Calculated properties

MoGeSb in Immm, No. 71 was studied in the learned potential PET-MAD, at its own relaxed structure and not DFT's, where its equilibrium volume predicted by a machine-learned interatomic potential equals 19.04 Å^3/atom, its formation energy from a machine learning potential at its own optimized geometries equals -0.004 eV atom⁻¹ and its ΔE$_{MLIP}$ vs. competing phases (all phases MLIP-relaxed) equals 93 meV/atom.